Formula & Symmetry & System & Theory & Remark & Result & measured \\
\hline
As2In3P & Imm2 & +1.6% biaxial (001) strain at constant perpendicular cell length & r2SCAN meta-GGA & - & mean nearest-neighbour (NN) spacing 2.616 angstrom; minimum first-shell distance around P 2.588 angstrom; maximum first-shell P–neighbour separation r_max 2.607 angstrom & - \\
Co2Si3Ge & Pn-3m & - & MS-PBEl & doubtful: it includes the strain energy of another functional's geometry & E_f -0.31 eV per atom & - \\
CsAgZnSe2 & Cmme & - & DFT (PBEsol) & - & incompressibility 21 GPa & - \\
Ga2InN6Sc3 & Amm2 & biaxial ε∥ = -1%, (001) plane & HSE06 hybrid DFT & - & theoretical minimum direct band gap 1.481 eV & - \\
Al4GeS10Zr & Amm2 & biaxial ε∥ = +1%, (100) plane & GLLB-SC & - & theoretical electronic band gap 1.46 eV & - \\
CoNiRhV & Pmmm & - & DFT (PBEsol) & without LO-TO splitting & highest Γ-point phonon frequency 271 cm^-1 & - \\
GeN2Ti3 & P63/mmc & biaxial ε∥ = -1.5%, (11-20) plane & MS0 & - & D(E) averaged from about 0.4 eV below to about 0.4 eV above EF 0.426 states/eV per atom & - \\
Cd5S4Se & R3m & +1% biaxial strain in the (0001) plane, other dimensions held & r2SCAN meta-GGA & - & effective mass of electrons 0.13 m_0 & - \\
Ba2BiO6Ta & R-3 & P = 4 GPa & DFT (PBEsol) & - & E_onset (α = 10 μm⁻¹) 3.076 eV; R(589 nm) 19.57 %; refractive index at 589 nm 2.587; k at 589 nm 0.000; refractive index at 193 nm 1.954; k at 193 nm 1.322 & - \\
AgAuIn4Yb2 & Amm2 & [010] axis strained uniaxially by +3% & r2SCAN meta-GGA & - & length of lattice vector a 7.383 angstrom; length of lattice vector b 4.739 angstrom; cell parameter along the c axis 10.79 angstrom; theoretical density 9.772 g/cm3; mean nearest-neighbour (NN) spacing 2.893 angstrom; minimum first-shell distance around Ag 2.825 angstrom & - \\
MnHgTe2 & R-3m & spins up-up-down-down & SCAN+rVV10 & - & net spin moment 0.00 Bohr magnetons per atom & - \\
CdO6Sc2Si & R3 & - & DFT (PBEsol) & - & V/N 10.7 Å³ per atom & - \\
Cl12ReTe2 & P-1 & [001] axis strained uniaxially by -2.4% & r²SCAN+rVV10 & - & maximum first-shell Re–neighbour separation r_max 2.358 angstrom; average transverse strain 0.575 % & - \\
defect chalcopyrite manganese gallium selenide & - & [001] axis strained uniaxially by +0.5% & HSE06 hybrid DFT & - & net spin moment 0.71 Bohr magnetons per atom & - \\
SnZrO3 & Amm2 & - & HSE06 hybrid DFT & - & effective mass of electrons 0.36 m_0 & - \\
AsC2Mn4Si & P-6m2 & - & PET-OMat-S (machine-learned potential) & not the ground state & lowest Γ-point phonon frequency excluding acoustic modes (imaginary reported as negative) 58.62 cm^-1 & - \\
F6GaTl & R-3 & biaxial ε∥ = +1.5%, (0001) plane & TASK & doubtful & harmonic average of the effective mass of holes over crystal directions 2.544 m_0 & - \\
chalcopyrite silver gallium sulfide & - & - & r²SCAN0 & - & theoretical minimum direct band gap 3.207 eV; median energy of optical transitions 8.053 eV & band gap = 2.62 eV (298 K) \\
BaIn2 & P6/mmm & - & DFT (PBEsol) & - & C13 25.71 GPa; C33 22.88 GPa; C44 28.41 GPa; Voigt-Reuss-Hill Poisson ratio ν_VRH 0.233; polycrystalline longitudinal elastic wave velocity vl 2.935 km/s; polycrystalline transverse sound velocity 1.732 km/s & - \\
CaSnTeO6 & P312 & - & RS-DDH & - & theoretical electronic band gap 5.72 eV & - \\
AlCu2GaSe2Te2 & C2 & - & SCAN & - & harmonic average of the effective mass of holes over crystal directions 0.236 m_0 & - \\
C34H20F4O2 & P-1 & - & rev-vdW-DF2 & doubtful & harmonic average of the effective mass of holes over crystal directions 2.177 m_0 & - \\
cadmium zirconate & Pnma & - & r2SCAN meta-GGA & - & Debye temperature (elastic) 491.4 K & - \\
CdSe4Te2Zn5 & P31m & biaxial ε∥ = +1.6%, (0001) plane & DFT (PBEsol) & - & theoretical electronic band gap 0.85 eV & - \\